Computed values

DD-PBE0 on HSE06 geometries gives Nb on Hf's site next to a vacancy of O in monoclinic HfO2 [P21/c] (charge -1, spin 1, on the O site with 4 Hf at a mean 2.20 Å, about C1 symmetry) a N↑ − N↓ summed over all Hf atoms of 0.12 electrons, a N↑ − N↓ summed over all Nb atoms of 1.47 electrons and a N↑ − N↓ summed over all O atoms of 0.41 electrons.

r²SCAN on HSE06 geometries gives a S_O center in ordered Hf0.5Zr0.5O2 [Pc] (polar orthorhombic phase, Hf and Zr in alternate (001) planes, charge +1, spin 1/2, on the O site with 2 Hf and 1 Zr at a mean 2.11 Å, about C1 symmetry) (remark: this charge is never the stable one) a N↑ − N↓ summed over all Hf atoms of -0.01 electrons, a N↑ − N↓ summed over all O atoms of 0.40 electrons, a N↑ − N↓ summed over all S atoms of 0.61 electrons and a N↑ − N↓ summed over all Zr atoms of -0.01 electrons.